Task: estimate the r²SCAN result for orthorhombic B4 Co1 Ni7 [Amm2, No. 38] ([001] axis strained uniaxially by -1%).
Answer: DOS near EF (about ±0.4 eV) 0.617 states/eV per atom, spin polarization around the Fermi energy -12.02 % and maximum spin magnetic moment on a single atom 1.241 μ_B

Task: estimate the HSE06 result for orthorhombic O9 V4 [Pnma, No. 62] ([010] axis strained uniaxially by +0.5%) (remark: doubtful: the cell isn't fully relaxed).
Answer: DOS near EF (about ±0.4 eV) 0.055 states/eV per atom, spin polarization around the Fermi energy 100 %, maximum spin magnetic moment on a single atom 1.093 μ_B, E_strained − E_unstrained 0.276 meV/atom and uniaxial normal stress (compression negative) 1.476 GPa

Q: What does PBEsol+SOC give for tetragonal Ga8 Ru1 U2 [P4/mmm, No. 123] ([001] axis strained uniaxially by +0.8%) (remark: not the ground state; doubtful)?
A: The DOS near EF (about ±0.4 eV) is 1.166 states/eV per atom, the maximum spin magnetic moment on a single atom is 1.020 μ_B and the maximum absolute local orbital moment is 1.188 μ_B.

Q: What does MS-B86bl give for monoclinic In7 Pt4 Rh2 Sn1 [Pm, No. 6]?
A: The DOS near EF (about ±0.4 eV) is 0.485 states/eV per atom.